Calculated properties

PBEsol ΔSCF on r2SCAN+rVV10 geometries gives a surface Ni atom (bonded to 5 Si, and to Se of the adsorbate; level with the adsorbate-free surface's top heavy atom) beside reacted H2Se (split into Se (on Ni and Si) and 2 × H (on Si)) on bare NiSi (010) substrate (Pnma axes, b < a, c) (surface concentration Γ = 0.89 nm⁻²) (remark: its lab check passed, but had no case like this; the thin slab distorts; the surface is metastable, as it has a lower form; other products may be lower) a Ni 2p3/2 BE shift from the substrate signal of -0.65 eV.